First-principles data

When the Cu-Au-Zn compound Cu3Au3Zn in No. 176 is calculated with r²SCAN, the absorptive part of the interband relative permittivity at 0.5 eV is 53, the absorptive part of the interband relative permittivity at 0.75 eV is 28, the absorptive part of the interband relative permittivity at 1 eV is 24, the absorptive part of the interband relative permittivity at 1.25 eV is 30, the absorptive part of the interband relative permittivity at 1.5 eV is 16 and the absorptive part of the interband relative permittivity at 2 eV is 9.0. When SrCaMg4 in F-43m is calculated with r²SCAN, the absorptive part of the interband relative permittivity at 0.5 eV is 53, the absorptive part of the interband relative permittivity at 0.75 eV is 50, the absorptive part of the interband relative permittivity at 1 eV is 46, the absorptive part of the interband relative permittivity at 1.25 eV is 23, the absorptive part of the interband relative permittivity at 1.5 eV is 12 and the absorptive part of the interband relative permittivity at 2 eV is 4.7. We ran r²SCAN+rVV10 on the Ba-Cu-Al compound Ba2CuAl in No. 160 and found that its absorptive part of the interband relative permittivity at 0.5 eV is 38, its absorptive part of the interband relative permittivity at 0.75 eV is 41, its absorptive part of the interband relative permittivity at 1 eV is 36, its absorptive part of the interband relative permittivity at 1.25 eV is 28, its absorptive part of the interband relative permittivity at 1.5 eV is 18 and its absorptive part of the interband relative permittivity at 2 eV is 7.4. When La6Au5In in Immm is calculated with r²SCAN, the absorptive part of the interband relative permittivity at 3 eV is 5.7 and the absorptive part of the interband relative permittivity at 5 eV is 8.1. When the Ti-Pd compound Ti3Pd4 in No. 148 is calculated with r²SCAN, the absorptive part of the interband relative permittivity at 3 eV is 16 and the absorptive part of the interband relative permittivity at 5 eV is 10. When the Ta-Rh-Ga compound TaRhGa in No. 194 is calculated with r²SCAN, the absorptive part of the interband relative permittivity at 3 eV is 16 and the absorptive part of the interband relative permittivity at 5 eV is 10. We ran r²SCAN on La4Pt3Cu in Pm and found that its absorptive part of the interband relative permittivity at 0.5 eV is 63, its absorptive part of the interband relative permittivity at 0.75 eV is 49, its absorptive part of the interband relative permittivity at 1 eV is 34, its absorptive part of the interband relative permittivity at 1.25 eV is 26, its absorptive part of the interband relative permittivity at 1.5 eV is 18 and its absorptive part of the interband relative permittivity at 2 eV is 13. We ran r²SCAN on lanthanum lead phosphide (La5Pb3P) in No. 193 and found that its absorptive part of the interband relative permittivity at 3 eV is 12 and its absorptive part of the interband relative permittivity at 5 eV is 8.4. We ran r²SCAN on the Zr-Ni compound Zr7Ni3 in No. 186 and found that its absorptive part of the interband relative permittivity at 0.5 eV is 108, its absorptive part of the interband relative permittivity at 0.75 eV is 73, its absorptive part of the interband relative permittivity at 1 eV is 46, its absorptive part of the interband relative permittivity at 1.25 eV is 37, its absorptive part of the interband relative permittivity at 1.5 eV is 30 and its absorptive part of the interband relative permittivity at 2 eV is 21. When the Nb-Pd-Al compound NbPd6Al in No. 123 is calculated with r²SCAN, the absorptive part of the interband relative permittivity at 3 eV is 18 and the absorptive part of the interband relative permittivity at 5 eV is 7.1. We ran r²SCAN on Ge1 S4 Y6 in No. 63 and found that its absorptive part of the interband relative permittivity at 3 eV is 5.4 and its absorptive part of the interband relative permittivity at 5 eV is 4.5. When the Y-Sc-Cu compound YSc5Cu6 in No. 71 is calculated with r²SCAN, the absorptive part of the interband relative permittivity at 0.5 eV is 86, the absorptive part of the interband relative permittivity at 0.75 eV is 42, the absorptive part of the interband relative permittivity at 1 eV is 16, the absorptive part of the interband relative permittivity at 1.25 eV is 8.2, the absorptive part of the interband relative permittivity at 1.5 eV is 6.4 and the absorptive part of the interband relative permittivity at 2 eV is 7.9.